First-principles data

r2SCAN gives orthorhombic BaPt₂Ge₂ in Cmcm a unscreened plasma energy of free electrons of 2.77 eV, a least unscreened plasma energy over polarisations of 2.49 eV, a lowest plasmon of 12.57 eV, a sunlight absorbed by an opaque piece of 54 %, a daylight through a 10 nm film of 29 % and a width of hyperbolic range of 0.00 eV.
r2SCAN predicts that Ca2IrGa3 in R-3m has a unscreened plasma energy of free electrons of 5.13 eV, a lowest plasmon of 14.08 eV, a plasmonic quality −ε1/ε2 at 633 nm of 0.57, a sunlight absorbed by an opaque piece of 36 %, a daylight through a 10 nm film of 35 % and a width of hyperbolic range of 0.00 eV.
r²SCAN+rVV10 gives orthorhombic PtTe₅ in Cmmm a unscreened plasma energy of free electrons of 5.96 eV, a least unscreened plasma energy over polarisations of 0.90 eV, a lowest plasmon of 6.15 eV, a plasmonic quality −ε1/ε2 at 633 nm of 0.34, a sunlight absorbed by an opaque piece of 28 % and a daylight through a 10 nm film of 18 %.
r2SCAN predicts that orthorhombic ZrAl in Pbcm has a unscreened plasma energy of free electrons of 2.26 eV, a least unscreened plasma energy over polarisations of 1.75 eV, a lowest plasmon of 15.97 eV, a plasmonic quality −ε1/ε2 at 633 nm of 0.00, a sunlight absorbed by an opaque piece of 43 % and a daylight through a 10 nm film of 24 %.
r2SCAN predicts that hexagonal MgZr₅Sb₃ in P6₃/mcm has a unscreened plasma energy of free electrons of 2.76 eV, a least unscreened plasma energy over polarisations of 2.44 eV, a lowest plasmon of 17.04 eV, a plasmonic quality −ε1/ε2 at 633 nm of 0.11, a sunlight absorbed by an opaque piece of 45 % and a daylight through a 10 nm film of 29 %.
r2SCAN gives rhombohedral CeIr₃ in R3̄m a unscreened plasma energy of free electrons of 2.32 eV, a least unscreened plasma energy over polarisations of 2.19 eV, a lowest plasmon of 14.17 eV, a plasmonic quality −ε1/ε2 at 633 nm of 0.28, a sunlight absorbed by an opaque piece of 33 % and a daylight through a 10 nm film of 15 %.
r2SCAN gives cubic Ba₄SrSn₃O₁₂ in Im3̄m a unscreened plasma energy of free electrons of 1.31 eV, a lowest plasmon of 1.07 eV, a width of clear window above plasmon of 0.00 eV, a sunlight absorbed by an opaque piece of 86 %, a daylight through a 10 nm film of 96 % and a mean interband ε2 from 800 to 2500 nm of 2.2.
r2SCAN predicts that rhombohedral Cu₃Co₃Se₈ in R3̄m has a unscreened plasma energy of free electrons of 2.75 eV, a lowest plasmon of 4.49 eV, a width of clear window above plasmon of 0.00 eV, a sunlight absorbed by an opaque piece of 52 %, a daylight through a 10 nm film of 27 % and a width of hyperbolic range of 0.00 eV.
r²SCAN+rVV10 predicts that PtAuSe4 in C2/m has a unscreened plasma energy of free electrons of 4.87 eV, a least unscreened plasma energy over polarisations of 2.55 eV, a lowest plasmon of 20.85 eV, a plasmonic quality −ε1/ε2 at 633 nm of 0.33, a sunlight absorbed by an opaque piece of 33 % and a daylight through a 10 nm film of 21 %.
r2SCAN predicts that LaMgPt2Al in I-4m2 has a unscreened plasma energy of free electrons of 4.79 eV, a least unscreened plasma energy over polarisations of 4.21 eV, a lowest plasmon of 12.29 eV, a plasmonic quality −ε1/ε2 at 633 nm of 0.71, a sunlight absorbed by an opaque piece of 35 % and a daylight through a 10 nm film of 41 %.
r2SCAN gives rhombohedral Ca₃Pd₂Ga₇ in R3̄m a unscreened plasma energy of free electrons of 5.01 eV, a least unscreened plasma energy over polarisations of 4.62 eV, a lowest plasmon of 13.04 eV, a plasmonic quality −ε1/ε2 at 633 nm of 0.69, a sunlight absorbed by an opaque piece of 31 % and a daylight through a 10 nm film of 31 %.
r2SCAN gives hexagonal Zr₃SiC₂ in P6₃/mmc a unscreened plasma energy of free electrons of 4.54 eV, a least unscreened plasma energy over polarisations of 4.20 eV, a lowest plasmon of 19.43 eV, a sunlight absorbed by an opaque piece of 46 %, a daylight through a 10 nm film of 25 % and a width of hyperbolic range of 0.00 eV.
r2SCAN predicts that Cu2Au2Ge in C2/m has a unscreened plasma energy of free electrons of 6.78 eV, a least unscreened plasma energy over polarisations of 5.67 eV, a lowest plasmon of 12.31 eV, a plasmonic quality −ε1/ε2 at 633 nm of 0.60, a sunlight absorbed by an opaque piece of 31 % and a daylight through a 10 nm film of 25 %.
r2SCAN gives monoclinic La₂Mg₃Cu₂ in C2/m a unscreened plasma energy of free electrons of 3.07 eV, a least unscreened plasma energy over polarisations of 2.82 eV, a lowest plasmon of 11.45 eV, a plasmonic quality −ε1/ε2 at 633 nm of 0.44, a sunlight absorbed by an opaque piece of 35 % and a daylight through a 10 nm film of 25 %.
r2SCAN gives tetragonal Pt₆InAs in P4/mmm a unscreened plasma energy of free electrons of 3.03 eV, a least unscreened plasma energy over polarisations of 2.91 eV, a lowest plasmon of 20.49 eV, a sunlight absorbed by an opaque piece of 40 %, a daylight through a 10 nm film of 13 % and a width of hyperbolic range of 0.00 eV.
r2SCAN gives tetragonal V₂Rh₉Al in P4/mmm a unscreened plasma energy of free electrons of 4.83 eV, a least unscreened plasma energy over polarisations of 3.93 eV, a lowest plasmon of 22.29 eV, a plasmonic quality −ε1/ε2 at 633 nm of 0.28, a sunlight absorbed by an opaque piece of 28 % and a daylight through a 10 nm film of 7 %.
r2SCAN gives rhombohedral Sc₄MgIr₃ in R3̄m a unscreened plasma energy of free electrons of 3.65 eV, a least unscreened plasma energy over polarisations of 3.46 eV, a lowest plasmon of 13.65 eV, a plasmonic quality −ε1/ε2 at 633 nm of 0.37, a sunlight absorbed by an opaque piece of 45 % and a daylight through a 10 nm film of 32 %.
r2SCAN gives tetragonal CaCu₁₂ in I4/mmm a unscreened plasma energy of free electrons of 6.09 eV, a least unscreened plasma energy over polarisations of 5.21 eV, a lowest plasmon of 7.70 eV, a plasmonic quality −ε1/ε2 at 633 nm of 1.0, a sunlight absorbed by an opaque piece of 25 % and a daylight through a 10 nm film of 35 %.
r2SCAN predicts that Sc3Cu8Zn in R3m has a unscreened plasma energy of free electrons of 3.53 eV, a least unscreened plasma energy over polarisations of 3.40 eV, a lowest plasmon of 12.28 eV, a plasmonic quality −ε1/ε2 at 633 nm of 0.24, a sunlight absorbed by an opaque piece of 36 % and a daylight through a 10 nm film of 27 %.
r2SCAN predicts that orthorhombic Sc₆NbIn₅ in Cmmm has a unscreened plasma energy of free electrons of 2.34 eV, a least unscreened plasma energy over polarisations of 2.14 eV, a lowest plasmon of 13.23 eV, a sunlight absorbed by an opaque piece of 46 %, a daylight through a 10 nm film of 23 % and a width of hyperbolic range of 0.00 eV.
r2SCAN predicts that cubic EuBe₁₃ in Fm3̄c has a unscreened plasma energy of free electrons of 2.91 eV, a lowest plasmon of 16.85 eV, a plasmonic quality −ε1/ε2 at 633 nm of 0.01, a sunlight absorbed by an opaque piece of 45 %, a daylight through a 10 nm film of 28 % and a mean interband ε2 from 800 to 2500 nm of 34.
r2SCAN predicts that tetragonal VNiAl₂ in P4/mmm has a unscreened plasma energy of free electrons of 3.11 eV, a lowest plasmon of 18.16 eV, a sunlight absorbed by an opaque piece of 49 %, a daylight through a 10 nm film of 23 %, a width of hyperbolic range of 0.00 eV and a mean interband ε2 from 800 to 2500 nm of 26.
r2SCAN gives tetragonal SrLa₂Zn in P4/mmm a unscreened plasma energy of free electrons of 3.18 eV, a least unscreened plasma energy over polarisations of 2.92 eV, a lowest plasmon of 10.33 eV, a plasmonic quality −ε1/ε2 at 633 nm of 0.49, a sunlight absorbed by an opaque piece of 37 % and a daylight through a 10 nm film of 33 %.
r2SCAN predicts that trigonal BaCaAu₂Zn₂ in P3̄m1 has a unscreened plasma energy of free electrons of 4.54 eV, a least unscreened plasma energy over polarisations of 2.18 eV, a lowest plasmon of 7.96 eV, a plasmonic quality −ε1/ε2 at 633 nm of 0.47, a sunlight absorbed by an opaque piece of 36 % and a daylight through a 10 nm film of 33 %.